At the r2SCAN level, oxygen-site selenium (Se(O)) in rutile vanadium dioxide (25% Se-doped) shows a lattice constant a of 5.114 Å, a lattice constant c of 2.833 Å, a mean distance from the doped site to its 3 nearest neighbours of 2.565 Å and a change in volume per atom of 23.61 %.

According to r2SCAN, Cd3Hg2Se5 (Cm, monoclinic) has a lattice constant a of 14.42 Å, a lattice constant b of 4.355 Å and a lattice constant c of 10.66 Å.

At the PBEsol level, germanium-site antimony (Sb(Ge)) in La3Pt3Ge (P-1, triclinic) (sublattice concentration 1/4) shows a lattice constant a of 4.254 Å, a lattice constant b of 5.922 Å, a lattice constant c of 14.11 Å, a mean distance from the doped site to its 4 nearest neighbours of 2.775 Å and a change in volume per atom of 1.380 %.

According to r2SCAN, gold-site iron (Fe(Au)) in delta-AuSn (sublattice concentration 1/16) has a lattice constant a of 4.342 Å, a lattice constant c of 5.563 Å, a mean distance from the doped site to its 8 nearest neighbours of 2.760 Å and a change in volume per atom of -1.261 %.

At the r2SCAN level, Y5SbSe4 (C2/m, monoclinic) shows a lattice constant a of 7.188 Å, a lattice constant b of 20.63 Å and a lattice constant c of 4.145 Å.

At the PBEsol level, Ba3SrMg8 (R3m, rhombohedral) shows a lattice constant a of 6.500 Å and a lattice constant c of 31.64 Å.

According to r2SCAN, Ag6SnSb (P4/mmm) has a lattice constant a of 4.239 Å and a lattice constant c of 8.507 Å.

At the HSE06+D3 level, LaBrI2 (Cmcm, orthorhombic) shows a lattice constant a of 4.345 Å, a lattice constant b of 14.16 Å, a lattice constant c of 9.942 Å, a density of 5.134 g/cm³, a mean distance to the nearest neighbour of 3.125 Å and a mean spacing of the layers of 7.079 Å.

According to r2SCAN, Sc2VRh5B2 (P4/mbm, tetragonal) has a lattice constant a of 9.334 Å and a lattice constant c of 3.042 Å. As measured, it has a = 9.278, c = 3.095 Å (298 K).

According to r2SCAN, cobalt-site iron (Fe(Co)) (next to 4 Co and 8 Ni) in WCo3Ni4 (I4/mmm, tetragonal) (sublattice concentration 1/12) has a lattice constant a of 3.490 Å, a lattice constant c of 14.73 Å, a mean distance from the doped site to its 12 nearest neighbours of 2.517 Å and a change in volume per atom of 0.294 %.

At the r2SCAN level, Cu substituting for In (6-fold site) in Pt2In3 (P-3m1) (1 in 18) shows a lattice constant a of 4.540 Å, a lattice constant c of 5.559 Å, a mean distance from the doped site to its 6 nearest neighbours of 2.723 Å and a change in volume per atom of -1.365 %.

At the r2SCAN level, CuZnAs (F-43m, cubic) shows a lattice constant a of 5.760 Å, a density of 7.086 g/cm³, a mean distance to the nearest neighbour of 2.494 Å and a shortest distance between two atoms of 2.494 Å. Measurements on it find a = 5.872 Å (cubic).

According to PBEsol, YbHgSn (P6_3mc, hexagonal) has a lattice constant a of 4.801 Å, a lattice constant c of 7.462 Å, a density of 10.98 g/cm³, a mean distance to the nearest neighbour of 2.942 Å and a shortest distance between two atoms of 2.859 Å.

At the r2SCAN level, Ba substituting for Sr in SrMg5 (P6/mmm) (1 in 12) shows a lattice constant a of 6.215 Å, a lattice constant c of 5.023 Å, a mean distance from the doped site to its 18 nearest neighbours of 3.884 Å and a change in volume per atom of 0.431 %.

At the r2SCAN level, W substituting for Nb in NbGe2 (P6422) (1 in 9) shows a lattice constant a of 4.964 Å, a lattice constant c of 6.760 Å, a mean distance from the doped site to its 10 nearest neighbours of 2.774 Å and a change in volume per atom of -0.792 %.

At the r2SCAN level, vanadium-site lead (Pb(V)) (site 1 of 2) in Cs2NaVF6 (R-3m, rhombohedral) (sublattice concentration 1/4) shows a lattice constant a of 6.386 Å, a lattice constant c of 31.61 Å, a mean distance from the doped site to its 6 nearest neighbours of 2.405 Å and a change in volume per atom of 8.515 %.